Calculated properties

formula & symmetry & case & method & result \\
\hline
Ni$_{3}$Ru$_{4}$ & No. 12 & - & PBE & mean distance from the Ru site to its 5 nearest neighbours 2.591 Å \\
GeSi$_{2}$ & No. 119 & -1% uniaxial strain along [001] & PBE & lowest optical phonon at the zone centre (negative if imaginary) 98.53 cm⁻¹ \\